crystal & system & theory & remark & result \\
\hline
aqueous-phase reaction between H$_{3}$PO$_{4}$ and Si(OH)$_{4}$ giving Si(OH)$_{3}$(OP(O)(OH)$_{2}$) and H$_{2}$O & 1 M in pure H2O, no dissociation, no explicit solvent waters & DLPNO-CCSD(T)/CBS//B3LYP-D4 plus ωB97M-V/SMD solvation & checked against only a few measurements & Δ$_{r}$G(25 °C) 5.8 kJ/mol \\
H$_{3}$PO$_{4}$ + Si$_{2}$H$_{6}$ reaction yielding P(O)(OH)$_{2}$(OSiH$_{3}$) + SiH$_{4}$ in water & 1 M in pure H2O, no dissociation, no explicit solvent waters & r2SCAN-D4/SMD//B3LYP-D4 & checked against only a few measurements & Δ$_{r}$G(25 °C) -70.9 kJ/mol \\
CH$_{3}$C(O)OOH + Ge(GeH$_{3}$)$_{3}$(SiH$_{2}$OH) reaction yielding CH$_{3}$COOH + Ge(GeH$_{3}$)$_{3}$(OSiH$_{2}$OH) in water & 1 M in pure H2O, no dissociation, no explicit solvent waters & ωB97M-V/C-PCM//B3LYP-D4 & checked against only a few measurements & Δ$_{r}$G(25 °C) -438.1 kJ/mol \\
formation of Hf(OH)$_{3}$(NH$_{2}$) and HfF(OH)$_{3}$ from HF and Hf(OH)$_{3}$(NHHf(OH)$_{3}$) in an aqueous medium & 1 M in pure H2O, no dissociation, no explicit solvent waters & ωB97M-V/C-PCM//B3LYP-D4 & checked against only a few measurements & Δ$_{r}$G(25 °C) -88.2 kJ/mol \\
HCl + Ge(OH)(GeH$_{3}$)$_{3}$ reaction yielding H$_{2}$O + GeCl(GeH$_{3}$)$_{3}$ in water & 1 M in pure H2O, no dissociation, no explicit solvent waters & ωB97M-V/SMD//B3LYP-D4 & checked against only a few measurements & Δ$_{r}$G(25 °C) -61.2 kJ/mol; reaction electronic energy -77.3 kJ/mol \\
CH$_{3}$C(O)OOH + SiF$_{3}$(GeH$_{3}$) reaction yielding CH$_{3}$COOH + SiF$_{3}$(OGeH$_{3}$) in water & 1 M in pure H2O, no dissociation, no explicit solvent waters & ωB97M-V/SMD//B3LYP-D4 & checked against only a few measurements & Δ$_{r}$G(25 °C) -471.3 kJ/mol; reaction electronic energy -478.1 kJ/mol \\
aqueous process that converts NH$_{2}$OH + Ga(OH)$_{2}$(OGa(OH)$_{2}$(H$_{2}$O))(H$_{2}$O) to Ga(OH)$_{2}$(ONH$_{2}$)(H$_{2}$O) + Ga(OH)$_{3}$(H$_{2}$O) & 1 M in pure H2O, no dissociation, no explicit solvent waters & ωB97M-V/SMD//B3LYP-D4 & checked against only a few measurements & Δ$_{r}$G(25 °C) 15.6 kJ/mol; reaction electronic energy 18.4 kJ/mol \\
the aqueous reaction NH3 + Si(OH)3(NHSiH3) → SiH3(NH2) + Si(OH)3(NH2) & undissociated molecules at 1 mol/L in pure water, no explicit solvent & DLPNO-CCSD(T)/CBS//B3LYP-D4 plus ωB97M-V/SMD solvation & checked against only a few measurements & Δ$_{r}$G(25 °C) 8.5 kJ/mol \\
HBr + In(OH)$_{2}$(AsH$_{2}$)(H$_{2}$O) reaction yielding AsH$_{3}$ + InBr(OH)$_{2}$(H$_{2}$O) in water & 1 M in pure H2O, no dissociation, no explicit solvent waters & r2SCAN-D4/SMD//B3LYP-D4 & checked against only a few measurements & Δ$_{r}$G(25 °C) -61.9 kJ/mol \\
transformation of Mo(O)$_{2}$(OH)(OMo(O)$_{2}$(OH)) into P(O)(OH)$_{2}$(OMo(O)$_{2}$(OH)) by aqueous H$_{3}$PO$_{4}$ with Mo(O)$_{2}$(OH)$_{2}$ as the by-product & 1 M in pure H2O, no dissociation, no explicit solvent waters & ωB97M-V/SMD//B3LYP-D4 & checked against only a few measurements & Δ$_{r}$G(25 °C) 11.1 kJ/mol; reaction electronic energy 11.8 kJ/mol \\
aqueous reaction HOOCCOOH + Sn(OH)3(OGa(OH)2(H2O)) → Ga(OH)2(OC(O)(C(O)(OH)))(H2O) + Sn(OH)4 & 1 M in pure H2O, no dissociation, no explicit solvent waters & ωB97M-V/C-PCM//B3LYP-D4 & checked against only a few measurements & Δ$_{r}$G(25 °C) -22.7 kJ/mol \\
HF + Ge(OH)$_{3}$(SnH$_{3}$) reaction yielding GeF(OH)$_{3}$ + SnH$_{4}$ in water & 1 M in pure H2O, no dissociation, no explicit solvent waters & ωB97M-V/C-PCM//B3LYP-D4 & checked against only a few measurements & Δ$_{r}$G(25 °C) -28.1 kJ/mol \\
reaction H$_{3}$PO$_{4}$ + GaCl$_{2}$(SbH$_{2}$)(H$_{2}$O) → P(O)(OH)$_{2}$(OGaCl$_{2}$(H$_{2}$O)) + SbH$_{3}$ in aqueous solution & 1 M in pure H2O, no dissociation, no explicit solvent waters & LC-ωPBE-D3(BJ)/SMD//B3LYP-D4 & checked against only a few measurements & Δ$_{r}$G(25 °C) -25.8 kJ/mol \\
the aqueous reaction HCl + SiF3(OSiH3) → SiF3Cl + SiH3(OH) & undissociated molecules at 1 mol/L in pure water, no explicit solvent & ωB97M-V/C-PCM//B3LYP-D4 & checked against only a few measurements & Δ$_{r}$G(25 °C) 39.3 kJ/mol \\
CH$_{3}$C(O)OOH + SiH(GeH$_{3}$)$_{3}$ reaction yielding CH$_{3}$COOH + SiH(GeH$_{3}$)$_{2}$(OGeH$_{3}$) in water & 1 M in pure H2O, no dissociation, no explicit solvent waters & ωB97M-V/SMD//B3LYP-D4 & checked against only a few measurements & Δ$_{r}$G(25 °C) -411.5 kJ/mol; reaction electronic energy -416.3 kJ/mol \\
CH$_{3}$C(O)OOH + GeH$_{2}$(OH)(SiH$_{3}$) reaction yielding CH$_{3}$COOH + GeH(OH)$_{2}$(SiH$_{3}$) in water & 1 M in pure H2O, no dissociation, no explicit solvent waters & LC-ωPBE-D3(BJ)/SMD//B3LYP-D4 & checked against only a few measurements & Δ$_{r}$G(25 °C) -380.1 kJ/mol \\
H$_{2}$O$_{2}$ + Te(GeH$_{3}$)(GeH$_{2}$OH) reaction yielding H$_{2}$O + Te(GeH$_{3}$)(OGeH$_{2}$OH) in water & 1 M in pure H2O, no dissociation, no explicit solvent waters & LC-ωPBE-D3(BJ)/SMD//B3LYP-D4 & checked against only a few measurements & Δ$_{r}$G(25 °C) -231.7 kJ/mol \\
the aqueous reaction CH3C(O)OOH + SiHF2(GeH3) → CH3COOH + SiF2(OH)(GeH3) & undissociated molecules at 1 mol/L in pure water, no explicit solvent & PBE0-D3(BJ)/SMD//B3LYP-D4 & checked against only a few measurements & Δ$_{r}$G(25 °C) -446.5 kJ/mol \\
HF + SiHF(GeH$_{3}$)$_{2}$ reaction yielding SiHF$_{2}$(GeH$_{3}$) + GeH$_{4}$ in water & 1 M in pure H2O, no dissociation, no explicit solvent waters & ωB97M-V/C-PCM//B3LYP-D4 & checked against only a few measurements & Δ$_{r}$G(25 °C) -125.7 kJ/mol \\
HCl + SiH$_{2}$(GeH$_{3}$)$_{2}$ reaction yielding SiH$_{2}$Cl(GeH$_{3}$) + GeH$_{4}$ in water & 1 M in pure H2O, no dissociation, no explicit solvent waters & DLPNO-CCSD(T)/CBS//B3LYP-D4 plus ωB97M-V/SMD solvation & checked against only a few measurements & Δ$_{r}$G(25 °C) -66.2 kJ/mol \\
H$_{2}$O + SiCl(OSiH$_{3}$)$_{3}$ reaction yielding HCl + Si(OH)(OSiH$_{3}$)$_{3}$ in water & 1 M in pure H2O, no dissociation, no explicit solvent waters & ωB97M-V/SMD//B3LYP-D4 & checked against only a few measurements & Δ$_{r}$G(25 °C) -9.4 kJ/mol; reaction electronic energy 0.1 kJ/mol \\
the aqueous reaction SiF3(OSiH3) + H2SO4 → SiF3(OS(O)2(OH)) + SiH3(OH) & undissociated molecules at 1 mol/L in pure water, no explicit solvent & ωB97M-V/C-PCM//B3LYP-D4 & checked against only a few measurements & Δ$_{r}$G(25 °C) 50.3 kJ/mol \\
SiF$_{4}$ + NH$_{3}$ reaction yielding HF + SiF$_{3}$(NH$_{2}$) in water & 1 M in pure H2O, no dissociation, no explicit solvent waters & ωB97M-V/SMD//B3LYP-D4 & checked against only a few measurements; the continuum hydrates HF too weakly & Δ$_{r}$G(25 °C) 42.9 kJ/mol; reaction electronic energy 44.8 kJ/mol \\
the aqueous reaction H2O2 + Y(OH)2(OYF(OH)(H2O))(H2O) → YF(OH)(OOH)(H2O) + Y(OH)3(H2O) & undissociated molecules at 1 mol/L in pure water, no explicit solvent & ωB97M-V/C-PCM//B3LYP-D4 & checked against only a few measurements & Δ$_{r}$G(25 °C) 30.2 kJ/mol \\
the aqueous reaction H2O2 + Ga(OH)2(PH2)(H2O) → H2O + Ga(OH)2(OPH2)(H2O) & undissociated molecules at 1 mol/L in pure water, no explicit solvent & ωB97M-V/SMD//B3LYP-D4 & checked against only a few measurements & Δ$_{r}$G(25 °C) -337.3 kJ/mol; reaction electronic energy -351.3 kJ/mol \\
the aqueous reaction CH3C(O)OOH + SiH2(OH)(AsH2) → CH3COOH + SiH2(OH)(OAsH2) & undissociated molecules at 1 mol/L in pure water, no explicit solvent & LC-ωPBE-D3(BJ)/SMD//B3LYP-D4 & checked against only a few measurements & Δ$_{r}$G(25 °C) -383.8 kJ/mol \\
H$_{2}$O$_{2}$ + Ge(OH)$_{3}$(SnH$_{3}$) reaction yielding H$_{2}$O + Ge(OH)$_{3}$(OSnH$_{3}$) in water & 1 M in pure H2O, no dissociation, no explicit solvent waters & r2SCAN-D4/SMD//B3LYP-D4 & checked against only a few measurements & Δ$_{r}$G(25 °C) -350.5 kJ/mol \\
H$_{2}$O + GeH$_{2}$(OH)(SnH$_{3}$) reaction yielding GeH$_{2}$(OH)$_{2}$ + SnH$_{4}$ in water & 1 M in pure H2O, no dissociation, no explicit solvent waters & ωB97M-V/C-PCM//B3LYP-D4 & checked against only a few measurements & Δ$_{r}$G(25 °C) -11.2 kJ/mol \\
NH$_{2}$OH + GeH$_{2}$(GeH$_{3}$)$_{2}$ reaction yielding GeH(GeH$_{3}$)$_{2}$(ONH$_{2}$) + H$_{2}$ in water & 1 M in pure H2O, no dissociation, no explicit solvent waters & LC-ωPBE-D3(BJ)/SMD//B3LYP-D4 & checked against only a few measurements & Δ$_{r}$G(25 °C) 14.6 kJ/mol \\
the aqueous reaction SiF3(NH2) + H3PO4 → NH3 + SiF3(OP(O)(OH)2) & undissociated molecules at 1 mol/L in pure water, no explicit solvent & ωB97M-V/SMD//B3LYP-D4 & checked against only a few measurements & Δ$_{r}$G(25 °C) -6.7 kJ/mol; reaction electronic energy -15.2 kJ/mol \\
the aqueous reaction H3PO4 + SiCl(SiH3)3 → HCl + Si(SiH3)3(OP(O)(OH)2) & undissociated molecules at 1 mol/L in pure water, no explicit solvent & ωB97M-V/C-PCM//B3LYP-D4 & checked against only a few measurements & Δ$_{r}$G(25 °C) 18.0 kJ/mol \\
HOCl + GeH$_{2}$(GeH$_{3}$)$_{2}$ reaction yielding HCl + GeH(OH)(GeH$_{3}$)$_{2}$ in water & 1 M in pure H2O, no dissociation, no explicit solvent waters & ωB97M-V/SMD//B3LYP-D4 & checked against only a few measurements & Δ$_{r}$G(25 °C) -266.3 kJ/mol; reaction electronic energy -272.4 kJ/mol \\